Computed values

wurtzite-type AlN with zinc substituted on 16.7% and hafnium on 16.7% of the cation sites, (0001) thin film under +3% biaxial strain, one quasirandom Al₃₂Zn₈Hf₈N₄₈ supercell
functional: r2SCAN
remark: not checked against measurements
ε11^S (static, ⊥ c): 10.18
clamped static relative permittivity along the c axis: 14.79

wurtzite-type GaN with magnesium substituted on 4.17% and hafnium on 4.17% of the cation sites, zero pressure, one Ga₄₄Mg₂Hf₂N₄₈ SQS
functional: PBEsol
remark: not checked against measurements
ε11^S (static, ⊥ c): 10.25
clamped static relative permittivity along the c axis: 11.58

wurtzite AlN with Mg on 25% of the cation sites and Ta on 12.5% of the cation sites, (0001) film at +3% biaxial strain, one quasi-random Al30Mg12Ta6N48 cell
functional: LDA
remark: not checked against measurements
ε11^S (static, ⊥ c): 9.70
clamped static relative permittivity along the c axis: 15.23

wurtzite GaN with Ca on 12.5% of the cation sites and compensating vacancies on 4.17% of the N sites, stress-free, one quasi-random Ga42Ca6N46 cell
functional: r2SCAN
remark: not checked against measurements; the gap is narrow, which makes responses unsure
ε11^S (static, ⊥ c): 11.16
clamped static relative permittivity along the c axis: 13.55

wurtzite Al₀.₆₇Sc₀.₃₃N in which Ti replaces 2.08% of the cations and C replaces 2.08% of the anions, zero pressure, one Al₃₁Sc₁₆TiCN₄₇ SQS
functional: LDA
ε11^S (static, ⊥ c): 10.06
clamped static relative permittivity along the c axis: 14.41

Sc-doped wurtzite GaN with Sc on 41.7% of cation sites, (0001) thin film under -2% biaxial strain, one quasirandom Ga₂₈Sc₂₀N₄₈ supercell
functional: LDA
remark: not checked against measurements
ε11^S (static, ⊥ c): 10.94
clamped static relative permittivity along the c axis: 12.86

wurtzite AlN with Zn on 8.33% of the cation sites and Hf on 8.33% of the cation sites, (0001) film at -3% biaxial strain, one quasi-random Al40Zn4Hf4N48 cell
functional: r2SCAN+rVV10
remark: not checked against measurements
ε11^S (static, ⊥ c): 8.22
clamped static relative permittivity along the c axis: 10.46

wurtzite-type ZnO with lithium substituted on 25% and aluminum on 25% of the cation sites, zero pressure, one Zn₂₄Li₁₂Al₁₂O₄₈ SQS
functional: r2SCAN+rVV10
remark: not checked against measurements
ε11^S (static, ⊥ c): 8.26
clamped static relative permittivity along the c axis: 8.71

Gd-doped wurtzite Ga₀.₇₅Sc₀.₂₅N with Gd on 12.5% of cation sites, zero pressure, one Ga₃₀Sc₁₂Gd₆N₄₈ SQS
functional: HSE06
remark: not checked against measurements
ε11^S (static, ⊥ c): 10.89
clamped static relative permittivity along the c axis: 14.53

wurtzite GaN with As on 8.33% of the anion sites, stress-free, Ga48N44As4 cell
functional: r2SCAN
remark: not checked against measurements
ε11^S (static, ⊥ c): 10.51
clamped static relative permittivity along the c axis: 12.11

wurtzite AlN with Zn on 4.17% of the cation sites and Ge on 4.17% of the cation sites, stress-free, one quasi-random Al44Zn2Ge2N48 cell
functional: LDA
ε11^S (static, ⊥ c): 8.25
clamped static relative permittivity along the c axis: 9.70

B-doped wurtzite Al₀.₇₅Sc₀.₂₅N with B on 2.08% of cation sites, zero pressure, one Al₃₅Sc₁₂BN₄₈ SQS
functional: r2SCAN+rVV10
ε11^S (static, ⊥ c): 9.27
clamped static relative permittivity along the c axis: 12.23